crystal, symmetry, system, theory, remark, calculated min. direct gap [eV], measured
ZnSiN2 (zinc silicon nitride), R3m, on the lattice of ZnGeN2, r2SCAN meta-GGA, -, 0.664, -
In2Sc2YN5, Immm, +0.8% biaxial strain in the (001) plane, HSEsol, -, 1.974, -
ZnCd2STe2, Imm2, -1% biaxial strain in the (001) plane, HSE06@PBE, -, 1.468, -
Ga6AlP2As5, R3m, "+2% uniaxial strain along [0001], other dimensions held", r2SCAN meta-GGA, -, 1.088, -
Ge2ZnO3, C2/m, -, DFT (PBEsol), -, 2.095, -
WMo2Si6, C222, +1% uniaxial strain along [100], HSE06 hybrid DFT, "doubtful: the step to a band edge, which was taken from another method's bands, may not hold here", 1.008, -
Mg4ZnO5, R-3m, -, DFT (PBEsol), -, 3.147, -
Bi2GaInO6, P-6m2, -, HSE06@PBE, -, 3.130, -
SnSi2O6, C222, +1% uniaxial strain along [010], DFT-LDA, -, 3.355, -
Ga3AlAs4, R3m, +1.5% uniaxial strain along [1-100], DFT (PBEsol), -, 0.519, "Ga0.75Al0.25As (alloy, F-43m): band gap 1.81 eV (film, 300 K, direct, reflectivity)"
LiInP2O6, C2, -, PBE+D3(BJ), -, 2.581, -
marcasite-type osmium diphosphide, -, -, DFT (PBE), -, 1.059, -
Cu2InGaO4, P-3m1, -, DFT (PBEsol), -, 0.981, -
Cu3TeS3Cl, R3m, -0.5% biaxial strain in the (11-20) plane, HSEsol, -, 1.881, -
alpha-AlF3, R-3c, "+3% biaxial strain in the (0001) plane, other dimensions held", DFT (PBE), -, 7.182, unstrained AlF3 (R-3c): band gap 11.0 eV (approximate value)
Li2MgTa2O7, I4/mmm, -, DFT-LDA, -, 2.641, -
CaCl2 (calcium chloride), -, "isolated sheet, +3% uniaxial strain in its plane, at right angles to a shortest lattice vector, other dimensions held", HSE06@PBE, -, 7.629, -
Zr2BaSrO6, P4/mmm, -, r2SCAN meta-GGA, -, 4.075, -
Bi4CdTe7, P-3m1, on the lattice of GeBi4Te7, DFT-LDA, -, 0.254, -
ordered Mg0.5Zn0.5Te, R3m, at 1.5 GPa, DFT (PBEsol), -, 1.425, -
ordered ZnS0.625Se0.375, P3m1, -1% uniaxial strain along [1-100], r2SCAN meta-GGA, -, 1.986, -
AgNa2I3, P-3m1, -, TPSS, -, 2.692, -
HfFe2SrO6, R3, +2% biaxial strain in the (0001) plane, mBJ, -, 2.596, -
LaLuO3 (lanthanum lutetium oxide), I4/mcm, -, HSE06 hybrid DFT, -, 4.078, "LaLuO3 (perovskite, Pnma): optical gap 5.6 eV"